Calculated properties

Formula  Space group  Method  Electron density of states mass [m_e]  Effective density of conduction states at 300 K [per cm³]  Distance to the next conduction band [eV]  Hole mass [m_e]  Hole density of states mass [m_e]  Effective density of valence states at 300 K [per cm³]
CsHo3Te5  Pnma  r2SCAN+rVV10  0.69  1.4e+19  0.00  0.53  0.65  1.3e+19